| crystal | method | CBO (In$_{0.5}$Al$_{0.125}$Ga$_{0.375}$As$_{0.8125}$P$_{0.1875}$ − In$_{0.5}$Ga$_{0.5}$P) [eV] | VBO (In$_{0.5}$Ga$_{0.5}$P − In$_{0.5}$Al$_{0.125}$Ga$_{0.375}$As$_{0.8125}$P$_{0.1875}$) [eV] | computed bandgap of In$_{0.5}$Ga$_{0.5}$P [eV] | computed bandgap of In$_{0.5}$Al$_{0.125}$Ga$_{0.375}$As$_{0.8125}$P$_{0.1875}$ [eV] |
|---|---|---|---|---|---|
| In0.5Ga0.5P/In0.5Al0.125Ga0.375As0.8125P0.1875 on GaAs(001) | HSE06 with spin–orbit coupling | -0.341 | -0.472 | 1.94 | 1.13 |